Ga5C in P-6m2
functional: r2SCAN meta-GGA
atomic volume: 17.5 A^3/atom

Mo₂N in #227
functional: r2SCAN meta-GGA
net spin moment: 0.00 μB/atom

YAg3PdO4 in R3
functional: r2SCAN+rVV10
net spin moment: 0.00 μB/atom

MgZnBeO₃ in #31
functional: r2SCAN meta-GGA
calculated energy band gap: 3.45 eV

Ta₃CoB₄ in #47
functional: r2SCAN meta-GGA
ΔE_f: -0.71 eV/atom

Ag₃RuCl₆ in #33
functional: r2SCAN+rVV10
calculated energy band gap: 0.32 eV

ScNbF7 in C2/m
functional: r2SCAN+rVV10
ΔE_f: -3.71 eV/atom

CsAg₂Fe₃F₁₂ in #1
functional: r2SCAN meta-GGA
calculated energy band gap: 1.17 eV

FeRuAl₂ in #225
functional: r2SCAN meta-GGA
ΔE_f: -0.46 eV/atom

ArYF₃ in #4, non-spin-polarized
functional: r2SCAN+rVV10
atomic volume: 19.1 A^3/atom

Zn₃Sn₃P₄ in #1
functional: r2SCAN+rVV10
atomic volume: 23.4 A^3/atom

SrAuSnF₇ in #46
functional: r2SCAN meta-GGA
crystallographic density D_x: 5.90 g/cm^3
energy relative to the most stable decomposition products: 41 meV per atom
crystal binding energy relative to isolated atoms: 4.25 eV/atom